Simulation summary

Crystal, Symmetry, Theory, Result
MgScZr2N4, Imma, r²SCAN, Vzz(Mg) 0.03 ×10²¹ V/m²; Vzz(Sc) 0.29 ×10²¹ V/m²; Sc-site field-gradient asymmetry parameter 0.13; size of the Sc NMR quadrupolar coupling CQ 1.57 MHz; highest ν_NQR(Sc) 0.335 MHz
SiH2S, "Pmmn, No. 59", r²SCAN+rVV10, Vzz(S) -14.9 ×10²¹ V/m²; S-site field-gradient asymmetry parameter 0.57; size of the S NMR quadrupolar coupling CQ 25.1 MHz; highest ν_NQR(S) 13.2 MHz
Sc5Co4Al, P4/mmm, r²SCAN, Vzz(Al) -1.03 ×10²¹ V/m²; Al-site field-gradient asymmetry parameter 0.00; size of the Al NMR quadrupolar coupling CQ 3.65 MHz; highest ν_NQR(Al) 1.09 MHz
Gd(NO3)3·6H2O, "P-1, No. 2", r²SCAN+rVV10, Vzz(Gd) -8.48 ×10²¹ V/m²; Gd-site field-gradient asymmetry parameter 0.81; size of the Gd NMR quadrupolar coupling CQ 260 MHz; highest ν_NQR(Gd) 144 MHz
TlCdRhCl6, "P312, No. 149", r²SCAN+rVV10, Vzz(Cl) 16.8 ×10²¹ V/m²; Cl-site field-gradient asymmetry parameter 0.76; size of the Cl NMR quadrupolar coupling CQ 33.1 MHz; highest ν_NQR(Cl) 18.1 MHz
PaTcPO, "P4/nmm, No. 129", r²SCAN, Vzz(O) -0.55 ×10²¹ V/m²; O-site field-gradient asymmetry parameter 0.00; size of the O NMR quadrupolar coupling CQ 0.340 MHz; highest ν_NQR(O) 0.102 MHz
CsAg2LaCl6, "C2/c, No. 15", r²SCAN+rVV10, Vzz(Cs) -5.81 ×10²¹ V/m²; Cs-site field-gradient asymmetry parameter 0.63; size of the Cs NMR quadrupolar coupling CQ 0.482 MHz; highest ν_NQR(Cs) 0.099 MHz; Vzz(Ag) 9.03 ×10²¹ V/m²; Ag-site field-gradient asymmetry parameter 0.38
La3Au2Zn2Ge4, "Immm, No. 71", r²SCAN, Vzz(Zn) -3.19 ×10²¹ V/m²; Zn-site field-gradient asymmetry parameter 0.23; size of the Zn NMR quadrupolar coupling CQ 9.41 MHz; highest ν_NQR(Zn) 2.79 MHz
Ba2NbO4, Pnma, r²SCAN, Vzz(Nb) -15.5 ×10²¹ V/m²; Nb-site field-gradient asymmetry parameter 0.52; size of the Nb NMR quadrupolar coupling CQ 120 MHz; highest ν_NQR(Nb) 19.5 MHz
LaY4Bi5, "Immm, No. 71", r²SCAN+rVV10, Vzz(La) -3.09 ×10²¹ V/m²; La-site field-gradient asymmetry parameter 0.15; size of the La NMR quadrupolar coupling CQ 15.4 MHz; highest ν_NQR(La) 3.29 MHz
PtSnSe, "P213, No. 198", r²SCAN, Vzz(Sn) 22.5 ×10²¹ V/m²; Sn-site field-gradient asymmetry parameter 0.00; Vzz(Se) -5.50 ×10²¹ V/m²; Se-site field-gradient asymmetry parameter 0.00
BaRu2Al9, "P6/mmm, No. 191", r²SCAN, Vzz(Ba) -2.40 ×10²¹ V/m²; Ba-site field-gradient asymmetry parameter 0.00; size of the Ba NMR quadrupolar coupling CQ 13.7 MHz; highest ν_NQR(Ba) 6.84 MHz; Vzz(Ru) 1.96 ×10²¹ V/m²; Ru-site field-gradient asymmetry parameter 0.00